Simulation summary

When a SiSn(100) slab [Pmna] (4.2 Å thick hydrogen-passivated film) is calculated with r2SCAN+rVV10, the surface energy relative to the bulk and H2 molecules is 0.323 J/m².

We ran DFT-LDA on a Sn2GeSi(010) slab [P2_1/m] (6.4 Å thick hydrogen-passivated film) (remark: doubtful: it includes the strain energy of another functional's geometry) and found that its surface energy relative to the bulk and H2 molecules is 0.323 J/m².

We ran DFT (r2SCAN) on a SnGe(10-10) slab [P6_3/mmc] (11.2 Å thick hydrogen-passivated film) and found that its surface energy relative to the bulk and H2 molecules is 0.373 J/m².

We ran DFT (PBEsol) on a 4H-Ge(10-11) slab (10.9 Å thick hydrogen-passivated film) and found that its surface energy relative to the bulk and H2 molecules is 0.423 J/m².